Computed values

## germanium (space group Fd$\bar{3}$m), substitutional As on the Ge site at the 90° Shockley partial dislocation, Burgers vector 1/6⟨112⟩, line along ⟨110⟩, glide plane (111), core structure: glide set, with the single-period reconstruction, one defect per 16.1 Å of line
HSE06 on r2SCAN geometries results
remark: the same calculation in r2SCAN missed its lab check in Si; an electronic state is unsure
binding energy to the dislocation (positive = attractive) for a mid-gap Fermi level, charge state -1 at the core and +1 in the bulk: 0.46 eV
segregation energy to the dislocation for charge state +1, sign chosen so that positive means attraction: 0.24 eV

## Si (space group Fd-3m), Cr on Si's site at the 90° Shockley partial, Burgers vector 1/6⟨112⟩, line along ⟨110⟩, glide plane (111), core structure: glide set, with the single-period reconstruction, one defect per 15.4 Å of line
DFT (r2SCAN) results
remark: this method missed its lab check
binding energy to the dislocation (positive = attractive) at a Fermi level 0.08 eV above the VBM: 1.02 eV
binding energy to the dislocation (positive = attractive) at a Fermi level 0.59 eV above the VBM: 1.34 eV

## aluminium arsenide (space group F$\bar{4}$3m), substitutional Mn on the Al site at the Al-core 90° Shockley partial, Burgers vector 1/6⟨112⟩, line along ⟨110⟩, glide plane (111), core structure: glide set, with the double-period reconstruction, one defect per 16.1 Å of line
dielectric-dependent r2SCAN hybrid on r2SCAN geometries results
remark: the same calculation in r2SCAN missed its lab check in Si; includes the potential of a charged line, which depends on the cell
binding energy to the dislocation (positive = attractive) for a mid-gap Fermi level, charge state +1 at the core and -1 in the bulk: 0.73 eV

## carborundum (space group F$\bar{4}$3m), phosphorus on the silicon sublattice at the C-core 90° Shockley partial dislocation, Burgers vector 1/6⟨112⟩, line along ⟨110⟩, glide plane (111), core structure: glide set, with the double-period reconstruction, one defect per 12.3 Å of line
DFT (r2SCAN) results
remark: this method missed its lab check in Si
binding energy to the dislocation (positive = attractive) at a Fermi level 0.52 eV above the VBM: 0.29 eV
binding energy to the dislocation (positive = attractive) at a Fermi level 1.72 eV above the VBM: 0.29 eV

## ZnS (space group F-43m), interstitial Ag at the S core of the 30° Shockley partial, Burgers vector 1/6⟨112⟩, line along ⟨110⟩, glide plane (111), core structure: glide set, unreconstructed, one defect per 15.2 Å of line
HSE06 on r2SCAN geometries results
remark: the same calculation in r2SCAN missed its lab check in Si; includes the potential of a charged line, which depends on the cell
binding energy to the dislocation (positive = attractive) at a Fermi level 1.42 eV above the VBM: 2.22 eV
binding energy to the dislocation (positive = attractive) at a Fermi level 3.14 eV above the VBM: 2.22 eV

## gallium monophosphide (space group F$\bar{4}$3m), Zn_i at the P core of the Lomer edge dislocation, Burgers vector 1/2⟨110⟩, line along ⟨110⟩, glide plane (001), core structure: 5/7 ring, one defect per 15.4 Å of line
DFT (r2SCAN) results
remark: this method missed its lab check in Si; may be much too strong, as the cell's other dislocations add to the shear; the crystal between the cell's cores is strongly sheared
binding energy to the dislocation (positive = attractive) for a mid-gap Fermi level, charge state 0 at the core and +2 in the bulk: 1.67 eV
segregation energy to the dislocation for charge state +2, sign chosen so that positive means attraction: 0.12 eV
segregation energy to the dislocation for charge state 0, sign chosen so that positive means attraction: 1.72 eV

## aluminium nitride (space group P6$_{3}$mc), Mg interstitial at the (a+c)-type threading dislocation of mixed character, 1/3⟨11-23⟩ dislocation on (1$\bar{1}$00), line parallel to [0001], energetically preferred core among those found, defect–defect distance along the line 10.0 Å
HSE06 on r2SCAN geometries results
remark: the same calculation in r2SCAN missed its lab check in Si; the core shifts or is rebuilt, so it depends on the defects' spacing; may not be converged with the cell's size
binding energy to the dislocation (positive = attractive) for a mid-gap Fermi level, charge state 0 at the core and +2 in the bulk: 5.32 eV
segregation energy to the dislocation for charge state +2, sign chosen so that positive means attraction: 3.60 eV
segregation energy to the dislocation for charge state 0, sign chosen so that positive means attraction: 9.08 eV

## GaAs (space group F-43m), Ge on As's site at the perfect screw dislocation, Burgers vector 1/2⟨110⟩, line along ⟨110⟩, core structure: glide set, reconstructed with a double period, one defect per 16.0 Å of line
HSE06 on r2SCAN geometries results
remark: the same calculation in r2SCAN missed its lab check in Si
binding energy to the dislocation (positive = attractive) at a Fermi level 0.17 eV above the VBM: 1.12 eV
binding energy to the dislocation (positive = attractive) at a Fermi level 1.16 eV above the VBM: 0.55 eV

## InP (space group F-43m), C on P's site at the P core of the 90° Shockley partial, Burgers vector 1/6⟨112⟩, line along ⟨110⟩, glide plane (111), core structure: glide set, with the double-period reconstruction, one defect per 16.7 Å of line
HSE06 on r2SCAN geometries results
remark: the same calculation in r2SCAN missed its lab check in Si; includes the potential of a charged line, which depends on the cell
segregation energy to the dislocation for charge state -1, sign chosen so that positive means attraction: 0.63 eV

## gallium mononitride (space group P6$_{3}$mc), copper on the gallium sublattice at a threading screw dislocation with b = [0001], screw dislocation, b = [0001], line parallel to b, lowest-energy core configuration found, 1 defect per 10.4 Å of dislocation length
dielectric-dependent r2SCAN hybrid on r2SCAN geometries results
remark: the same calculation in r2SCAN missed its lab check in Si
binding energy to the dislocation (positive = attractive) for a mid-gap Fermi level, charge state +1 at the core and -1 in the bulk: 3.23 eV

## CdTe (space group F-43m), Al on Cd's site at the Te core of the Frank partial of interstitial type, Burgers vector 1/3⟨111⟩, line along ⟨110⟩, fault plane (111), lowest core structure found, one defect per 18.5 Å of line
HSE06 on r2SCAN geometries results
remark: the same calculation in r2SCAN missed its lab check in Si; includes the potential of a charged line, which depends on the cell
segregation energy to the dislocation for charge state +1, sign chosen so that positive means attraction: 0.41 eV

## zinc monoselenide (space group F$\bar{4}$3m), copper interstitial at the Zn-core 30-degree Shockley partial, Burgers vector 1/6⟨112⟩, line along ⟨110⟩, glide plane (111), core structure: glide set, unreconstructed, one defect per 16.0 Å of line
HSE06 on r2SCAN geometries results
remark: the same calculation in r2SCAN missed its lab check in Si; only the best place tried, as it's hardly bound or is repelled; includes the potential of a charged line, which depends on the cell
segregation energy to the dislocation for charge state +1, sign chosen so that positive means attraction: -0.06 eV

## boron monoarsenide (space group F$\bar{4}$3m), nitrogen on the arsenic sublattice at the B-core 90° Shockley partial dislocation, Burgers vector 1/6⟨112⟩, line along ⟨110⟩, glide plane (111), core structure: glide set, with the double-period reconstruction, one defect per 13.5 Å of line
DFT (r2SCAN) results
remark: this method missed its lab check in Si
binding energy to the dislocation (positive = attractive) at a Fermi level 0.11 eV above the VBM: 0.99 eV
binding energy to the dislocation (positive = attractive) at a Fermi level 0.54 eV above the VBM: 0.99 eV

## gallium(III) antimonide (space group F$\bar{4}$3m), substitutional Ge on the Sb site at the Sb-core 30° Shockley partial, Burgers vector 1/6⟨112⟩, line along ⟨110⟩, glide plane (111), core structure: glide set, with its core atoms paired along the line, one defect per 17.3 Å of line
dielectric-dependent r2SCAN hybrid on r2SCAN geometries results
remark: the same calculation in r2SCAN missed its lab check in Si; includes the potential of a charged line, which depends on the cell; an electronic state is unsure
segregation energy to the dislocation for charge state -1, sign chosen so that positive means attraction: 0.27 eV

## wolfram (space group Im$\bar{3}$m), Au substituting for W at a ⟨100⟩ edge dislocation, ⟨100⟩(011) slip system, dislocation line along ⟨011⟩, one defect every 8.9 Å along the dislocation
r2SCAN on PBEsol geometries results
remark: this method missed its lab check
dislocation binding energy E$_{b}$ (E$_{b}$ > 0 means attraction): 2.00 eV

## columbium (space group Im$\bar{3}$m), hafnium replacing niobium at the pure edge (1/2)⟨111⟩ dislocation, b = 1/2⟨111⟩, ξ ∥ ⟨112⟩, (110) glide plane, defect repeated periodically every 8.0 Å along the line
r2SCAN on PBEsol geometries results
remark: this method missed its lab check in other metals
dislocation binding energy E$_{b}$ (E$_{b}$ > 0 means attraction): 0.45 eV

## boron nitride (space group F$\bar{4}$3m), substitutional As on the N site at a perfect screw dislocation, b = 1/2⟨110⟩, u = ⟨110⟩, minimum-energy core found, linear defect density of one per 10.2 Å
HSE06 on r2SCAN geometries results
remark: the same calculation in r2SCAN missed its lab check in Si
binding energy to the dislocation (positive = attractive) at a Fermi level 1.71 eV above the VBM: 1.80 eV
binding energy to the dislocation (positive = attractive) at a Fermi level 4.51 eV above the VBM: 1.84 eV

## aluminum monophosphide (space group F$\bar{4}$3m), silicon on the phosphorus sublattice at the Al-core 30° Shockley partial dislocation, Burgers vector 1/6⟨112⟩, line along ⟨110⟩, glide plane (111), core structure: glide set, with its core atoms paired along the line, one defect per 15.5 Å of line
DFT (r2SCAN) results
remark: this method missed its lab check in Si
segregation energy to the dislocation for charge state 0, sign chosen so that positive means attraction: 1.05 eV

## aluminium antimonide (space group F$\bar{4}$3m), magnesium on the aluminum sublattice at the Sb-core 30° Shockley partial dislocation, Burgers vector 1/6⟨112⟩, line along ⟨110⟩, glide plane (111), core structure: glide set, with its core atoms paired along the line, one defect per 17.5 Å of line
DFT (r2SCAN) results
remark: this method missed its lab check in Si; includes the potential of a charged line, which depends on the cell
segregation energy to the dislocation for charge state -1, sign chosen so that positive means attraction: 0.46 eV